First-principles data

ωB97X-D3(BJ) predicts that the transition state of the gas-phase reaction Hf(N(CH3)2)3Cp + SiH3NHSiH3 → Hf(N(SiH3)2)(N(CH3)2)3 + CpH (singlet path; second reactant: a molecular model of an imide bridge; surface modeled: silicon nitride) has a H-C distance (forming bond) of 1.34 angstrom and a Mayer bond index for the forming H-C bond of 0.57.
rev-vdW-DF2 predicts that CH3COH adsorbed on Rh(111) (remark: this method missed its lab check) has a formation energy relative to CH4(g), H2O(g) and H2(g) of 1.50 eV.
PBEsol ΔSCF on r²SCAN geometries predicts that an O atom (bonded to 2 Zr at 1.99 to 2.01 Å and 1 Ti at 2.05 Å; 2.0 Å into the monoclinic ZrO2(010) from the electrode's outer plane) in a stack of TiN(001)/m-ZrO2(010)/TiN(001) stack (remark: atoms' shifts narrowly missed their lab check; one small model of the interface; the stack has a lower, rebuilt form; the stack's own moments are left out; the oxide's binding energies are probably too high) has an O 1s BE (vs. EF, calibrated to one measured line) of 530.99 eV.
LAK predicts that Sc3P (Pnma, No. 62) (structure optimized with r2SCAN, axes chosen so that b > a > c) has a ballistic conductance per unit area across the (111) plane of 0.113 ×10¹⁵ S/m².
r²SCAN+rVV10//rev-vdW-DF2 gives the reaction SiH* → H* + Si* on Mo(110) precovered with 10.7 F per nm² (1.12 nm² cell) (remark: not checked against measurements; the layer rearranges into a higher form than its reference, and a lower one may exist; the layer has a lower arrangement that the search missed) a ΔrE for separately adsorbed species of -0.13 eV.
scalar-relativistic r²SCAN gives an isolated pair of neutral Cr and Pb atoms (lowest electronic state found, positive if the Pb end is positive) a dipole moment with the atoms 2.2 Å apart of -2.39 D and a dipole moment with the atoms 2.4 Å apart of -2.08 D.
RPBE//rev-vdW-DF2 predicts that the reaction Ti(Cp)* → Ti(cyclo[CCHCHCHCH])* + H* on Si/Ti-terminated C54-TiSi2(131) (axes a < b < c) has an activation energy from the adsorbed reactant of 1.04 eV.
PBEsol on r²SCAN+rVV10 geometries predicts that TiO2:Si (rutile, 1 Si_Ti in 8 f.u.) (stress-free, space group C2/m, the ideal rutile cell's axes a ≤ b) (remark: not checked against measurements) has a mean Z*aa(Ti) of 5.90 e, a mean Ti BEC along b of 5.90 e, an average dynamical effective charge of titanium in the c direction of 7.21 e, a mean Z*aa(Si) of 4.70 e, a mean Si BEC along b of 4.70 e and an average dynamical effective charge of silicon in the c direction of 5.33 e.
r²SCAN gives a Ga atom (neighbours O at 1.82, 1.83 and 1.86 Å; H at 1.62 Å; nearest metal Ga at 3.06 Å; 1.62 Å from the defect) at an O vacancy holding two H (charge +2; as one H on metal and a hydroxyl; the missing O was bonded to 2 In and 1 Ga; nearest metals Ga at 1.8 Å, In at 2.3 Å, In at 2.4 Å, Ga at 3.2 Å and In at 3.4 Å) in amorphous InGaZnO4 of low density (5.24 g/cm³) (remark: such values missed their lab check; a learned potential made the glass) a C_Q(⁷¹Ga) of 10.4 MHz and a quadrupolar asymmetry of 0.80.
ωB97X-D3(BJ) gives the gas-phase silylation NbF5 + SiHCl3 → Nb(SiCl3)F4 + HF a distance between the newly bonded Nb and Si atoms in the first product of 2.59 angstrom, a Mayer's bond order for the new niobium-silicon bond in the first-listed product of 0.92, a q_Hirshfeld(Nb) in product 1 of 0.95 e, a length of the new hydrogen–fluorine bond in the second reaction product of 0.93 angstrom and a MBO(H–F) for the new bond in the second product of 0.97.
r²SCAN predicts that NbC (Fm-3m) has a mean net Bader charge per Nb atom of 1.81 e and a mean net Bader charge per C atom of -1.81 e.
ωB97X-D3(BJ) gives the gas-phase oxidative addition Cu(hfac) + Si2H6 → Cu(SiH3)2(hfac) (hfac: hexafluoroacetylacetonate) an entropy change at 298 K and 1 bar from the separated reactants to the singlet activated complex of step 2 of 2 of -164.2 J/(mol K) and a vibrational zero-point term in H(TS) − H(separated reactants) for elementary step 2 of 2 along the singlet route of 2.0 kJ mol⁻¹.
rev-vdW-DF2 gives the bond scission of adsorbed NC(O)O that gives CO2* and N* on copper (111) (remark: this method missed its lab check) an activation energy from the adsorbed reactant of 0.51 eV.
TASK gives the As_2O≡Ga• defect near the interface of Al2O3 on cation-ended In0.5Ga0.5As(001) (In0.5Ga0.5As side of interface 2 with Al2O3 (lower In0.5Ga0.5As(001) face, cation-terminated), distance 0.3 Å) (remark: one site in one model; shallow levels aren't counted) a thermodynamically stable charge state for all Fermi levels in the In0.5Ga0.5As gap of 1 e.
r²SCAN gives a self-supporting film (orientation (11-20), thickness 0.95 nm) of Ru (P63/mmc, No. 194) (number of atomic layers N = 7) (remark: this method missed its lab check on elements' work functions; magnetic here, unlike the bulk, perhaps spuriously) a work function Φ of 4.40 eV.
LAK on r²SCAN geometries predicts that an In atom (bonded to 6 O at 2.12 to 2.28 Å) (the lower in coupling of 2 such) in amorphous oxide of In and Ga in the atomic ratio 2:1 (defect-free, melt-quenched sample 1) (remark: such values missed their lab check, which had only other elements; a learned potential made the glass; the sign means little, as η is near 1) has a ¹¹⁵In quadrupolar coupling constant C_Q of -62 MHz.
r²SCAN+rVV10 predicts that Zn-Ge co-doped wurtzite GaN with 8.33% Zn and 8.33% Ge on the cation sites (0 GPa, Ga40Zn4Ge4N48 quasirandom supercell, single configuration, one polar domain) (remark: not checked against measurements) has an e33 piezoelectric coefficient of 0.76 C m⁻², an e31 piezoelectric coefficient of -0.44 C m⁻², an e15 piezoelectric coefficient of -0.30 C m⁻² and an e31,f piezoelectric coefficient of a substrate-clamped film of -0.63 C m⁻².
PBE0-D3(BJ)/SMD//B3LYP-D4 predicts that the aqueous cleavage of the Ga-O bond of Ga(OH)2(H2O)-OSn(OH)3 (a cluster model of an oxide of In, Ga, Zn or Sn, such as IGZO or ITO) by HF with H3O⁺ (3 further explicit waters, etchant at 1 mol/L, its parts already together, a path on which the metal first binds the new group) (remark: this method missed its lab check; the metal has fewer neighbors than in many solids, so may react far more easily than its film; the metal may hold too few waters; ωB97M-V's barriers on metals are below measured ones; forms with a further bridge, which can be much lower, were left out) has a ΔG‡ at 25 °C (maximum rise in G from the reactants or any prior minimum) of 25.7 kJ mol⁻¹ and a per-bond log10 TST rate (rate in s⁻¹) for 1 M preassociated etchant at T = 25 °C of 8.3.
HSE06 on r²SCAN geometries predicts that an O atom (neighbours Ga at 1.83 Å (which has 3 O), Ga at 1.88 Å (5 O), Ga at 1.98 Å (5 O); 2.91 Å from the defect) at an O vacancy (charge +1; the missing O was bonded to 3 Ga; nearest metals Ga at 1.9 Å, Ga at 2.3 Å, Ga at 2.5 Å, Ga at 2.7 Å and Ga at 2.9 Å) in amorphous form of Ga2O3 (remark: not checked against measurements; a learned potential made the glass; the structure isn't a minimum in HSE06; this form is never the stable one in HSE06) has a ¹⁷O Fermi contact term of -39.4 MHz, a smallest-magnitude principal value of the ¹⁷O hyperfine tensor of -26.5 MHz, a principal ¹⁷O hyperfine coupling constant of intermediate magnitude of -26.8 MHz and a largest-magnitude principal value of the ¹⁷O hyperfine tensor of -64.9 MHz.
r²SCAN-D4//ωB97X-D3(BJ) predicts that the gas-phase DI channel e⁻ + SiCl3(O2CH) → 2e⁻ + SiCl2(O2CH)⁺ + Cl (remark: not checked against measurements) has a thermodynamic threshold energy at 0 K of 11.45 eV.
transition-state theory on optB88-vdW//r²SCAN+rVV10 predicts that Hf(NO3)4 adsorbed on amorphous Al2O3 with 7.2×10¹⁴ OH/cm² (simulation cell cross-section 1.11 nm²) (remark: not checked against measurements; includes a surface proton's move; one patch of a glass that a learned potential made; the slab has a lower form) has an Arrhenius E_des for intact molecular desorption at 250 °C of 2.17 eV, a log10 k_des (k_des in s⁻¹) for desorption of the intact molecule at 150 °C of -5.9, a log10 k_des (k_des in s⁻¹) for desorption of the intact molecule at 250 °C of -1.0, a log10 k_des (k_des in s⁻¹) for desorption of the intact molecule at 350 °C of 2.4 and a log10 k_des (k_des in s⁻¹) for desorption of the intact molecule at 450 °C of 4.8.
HISS gives As on Si's site next to a vacancy of C in 4H-SiC (P63mc) (on the hexagonal site of Si and the quasi-cubic site of C, net spin 1 μB at charge 0 and 0 μB at charge -1) (remark: such values missed their lab check) an emission FWHM at 0 K for hole capture in charge state -1 of 0.36 eV.
r²SCAN+rVV10 gives vacancy-compensated Er-doped Hf0.5Zr0.5O2 (monoclinic, P21/c) with 6.25% Er on cation sites and 1.56% vacancies on O sites (Hf15Zr15Er2O63 SQS supercell, one configuration, matched to the polar phase's (001) plane at +2% biaxial strain, own lowest-energy orientation) (remark: not checked against measurements) an average low-frequency dielectric constant at constant strain of 18.0, an out-of-plane static dielectric constant at constant strain, long and twofold axes lying in the film plane of 20.2, an average ion-clamped dielectric constant ε∞ of 4.63, a smallest principal component of the clamped static dielectric tensor of 15.6, an intermediate principal value of the clamped static dielectric tensor of 18.3 and a maximum principal value of the clamped static dielectric tensor (constant strain) of 20.2.
RPBE on r²SCAN+rVV10 geometries gives 1T-SnS2 monolayer, free-standing, with adjacent upper-face and lower-face S vacancies at minimum separation and one Zn atom (remark: the same calculation in r2SCAN+rVV10 missed its lab check) a depth of the deepest binding site below the free-atom energy (positive if bound) of 0.12 eV, an energy at the top of the pass-through barrier, relative to the atom far from the sheet of 0.59 eV, an energy of the lowest-energy site referenced to the adatom on the pristine sheet of 0.23 eV and a transition-state energy for passing through the sheet, relative to an adatom on the pristine sheet of 0.95 eV.